We ran HSE06 on r²SCAN geometries on GaAs (F-43m) (in tension along [211], other stresses relaxed) (remark: on a coarse k-mesh that may miss the band edges) and found that its band gap at the r2SCAN maximum stress is 0.06 eV.

We ran r2SCAN meta-GGA on cleavage fracture on (100) planes in silicon (Fd-3m) (cut between atomic planes 1.36 Å apart) (remark: on a k-mesh that may miss the band edges) and found that its theoretical E_g with the two halves rigidly pulled apart by 1.4 Å is 0.00 eV, its theoretical E_g with the two halves rigidly pulled apart by 1.9 Å is 0.00 eV, its theoretical E_g with the two halves rigidly pulled apart by 2.6 Å is 0.00 eV and its theoretical E_g with the two halves rigidly pulled apart by 3.6 Å is 0.00 eV.